Compound & Symmetry & Functional & Lowest Γ-point phonon frequency excluding acoustic modes (imaginary reported as negative) [cm^-1] \\
\hline
LaScNi₂Al₂ & P-3m1, trigonal & HSE06 & 58.83 \\
Ta₅W & P-3m1, trigonal & r2SCAN & 102.9 \\